DFT results

r²SCAN run on MgCdNF [P3m1, #156], +1.5% biaxial strain in the (0001) plane finished: computed electronic band gap = 0.0 eV
SCAN run on Bi₂PbTiO₆ [Pmm2, #25] finished: atomic volume = 17 A^3/atom
GGA-PBE run on Ca₃Ni₄Ge₄ [I4̄3m, #217] finished: net spin moment = 0.0 Bohr magnetons per atom
r²SCAN run on BaPS₃ [P2₁/c, #14] finished: conduction-band effective mass = 1.15 mₑ